First-principles data

ClO6SrTl (space group P312) | HSE06 | elastic constant C44: 30.99 GPa | Poisson's ratio (Hill average): 0.327 | longitudinal speed of sound in a polycrystal: 4.945 km/s | transverse speed of sound in a polycrystal: 2.509 km/s | elastic Debye temperature: 350.4 K
Ti2Co3Mg2 intermetallic (space group R3m) | EAM (force field) (remark: doubtful: it relaxed to a cell whose proportions differ from the given one's by over 8%) | elastic constant C44: 30.04 GPa | Poisson's ratio (Hill average): 0.347 | longitudinal speed of sound in a polycrystal: 5.681 km/s | transverse speed of sound in a polycrystal: 2.747 km/s | elastic Debye temperature: 364.7 K